rhombohedral Ga3In4As4Sb3 (space group R3m), +1% (0001) biaxial strain / MACE-MPA-0 (machine-learned potential) / energy relative to the unstrained cell: 1.847 meV/atom / mean in-plane stress, positive in tension: 0.982 GPa
tetragonal ScPd5As (space group P4/mmm) / DFT-LDA / density of states within about 0.2 eV of the Fermi level: 0.217 states/eV per atom
monoclinic MgCd2Zn2O5 (space group C2) / r2SCAN meta-GGA / density: 5.644 g/cm³ / mean distance to the nearest neighbour: 2.045 Å
monoclinic MnCoFe2Ni2 (space group P2/m), cell parameters taken from MnCoPt2Ni2 / DFT (PBEsol) (remark: doubtful) / density of states within about 0.2 eV of the Fermi level: 1.125 states/eV per atom
cubic Sn2C (space group Fm-3m) / PET-MAD-S 1.6 (machine-learned potential) / formation energy: 1.49 eV per atom
monoclinic Pb2Ti4O9F2 (space group C2/m), +1% (010) biaxial strain / PET-OMat-S (machine-learned potential) / energy relative to the unstrained cell: 1.208 meV/atom / mean in-plane stress, positive in tension: 1.476 GPa
Na2HI (space group P4/mmm) / DFT-LDA / hole mass (harmonic mean over directions): 1.154 m_e / median energy of the optical transitions: 5.841 eV / shear modulus (Hill average): 11.81 GPa / Young's modulus (Hill average): 29.70 GPa / elastic constant C11: 38.52 GPa
monoclinic HfSi4C4Sn (space group Cm), +3% (001) biaxial strain / PET-MAD-S 1.6 (machine-learned potential) / volume: 14.1 Å³ per atom
orthorhombic CaMgLa2O5 (space group Immm) / rSCAN / formation energy: -3.26 eV per atom
monoclinic C6H8N2O2 (space group P21/c) / r2SCAN+D3(BJ) / shortest distance from N to its first shell of neighbours: 1.286 Å / longest distance from N to its first shell of neighbours: 1.371 Å
TiNbMo5 (space group Fmm2) / MACE-MPA-0 (machine-learned potential) / volume: 16.1 Å³ per atom
PbZrTi2O7 (space group P21/m) / MACE-MPA-0 (machine-learned potential) / lowest optical phonon at the zone centre (negative if imaginary): 22.71 cm⁻¹
PbTi2SnO6 (space group Fm-3m) / DFT (PBEsol) (remark: without LO-TO splitting) / highest zone-center phonon frequency: 807 cm⁻¹
rhombohedral ordered Cd0.75Hg0.25S (space group R3m), (11-20) plane strained biaxially by +3%, remaining dimensions unchanged / HSE06 hybrid DFT / computed smallest direct gap: 1.275 eV / median energy of the optical transitions: 5.978 eV
tetragonal Fe2Pd12ZnHg (space group I4/mmm), FM / DFT (PBEsol) / density of states within about 0.4 eV of the Fermi level: 0.879 states/eV per atom / spin polarisation near the Fermi level: -15.58 % / largest spin moment on one atom: 3.204 μB
BaSc2Te4O12 (space group P-1) / mBEEF / mean electron effective mass: 1.55 electron masses